Compound; Space group; Case; Functional; Remark; E_vac − E_CBM [eV]; lab value
InGaSe2; C2/m; sheet, 2 layers; HSE06+D3; -; 3.98; -
Ag2SrTe2; C2/c, #15; (001) face, 6.8 Å film; HISS; -; 3.24; -
GaSb; P42/mnm; (001) surface, 4.3 Å film; DFT-PBEsol; -; 3.97; GaSb (zincblende, F-43m): electron affinity 4.03 eV (300 K)
NaReO4; I41/a; (101) surface, 9.8 Å film; DFT-r2SCAN; -; 3.35; -
SnCsSe3; P-1, #2; (100) face, 17.7 Å film; DFT-PBEsol; -; 4.03; -
Sn4CdSe5; I4/mmm, #139; (100) face, 8.4 Å film; DFT-PBEsol; -; 4.09; -
Tl2MgCl4; C2/m, #12; (001) face, 15.1 Å film; DFT-HSE06; -; 2.32; -
FrAt (francium astatide); Pm-3m, #221; (110) face, 13.2 Å film; DFT-HSE06; -; 2.02; -
Ga3In2N3As2; Cm, #8; (010) face, 3.6 Å film; DFT-HSE06; -; 3.25; -
KGaPo2; I4/mcm; (100) surface, 8.7 Å film; DFT-r2SCAN; -; 3.75; -
ZnTe; F-43m; (110) surface, 12.8 Å film; DFT-r2SCAN; -; 3.27; ZnTe (F-43m): electron affinity 3.5 eV (300 K)
CdSiN2; Pna21; (010) surface, 6.7 Å film; HISS; -; 3.37; -
foordite (tin niobate); -; (001) face, 5.6 Å film; DFT-r2SCAN; doubtful: the cells may differ in a second way, such as a distortion that only some of them made, so their differences needn't come from the stated change; 3.98; -
Cs2GeCl5Br; I4mm, #107; (100) face, 11.0 Å film; DFT-r2SCAN; -; 4.67; -
Fr2Te3; Cmc21, #36; (110) face, 20.8 Å film; DFT-r2SCAN; -; 3.10; -
MgCdSSe; Pmn21; (100) surface, 10.4 Å film; TASK; -; 2.65; -